DFT results

According to DFT-r2SCAN, Cu2CdO4 [#141] has a hull distance of 76 meV atom⁻¹, a cohesion energy of 3.68 eV per atom and a ρ of 5.88 g/cm³.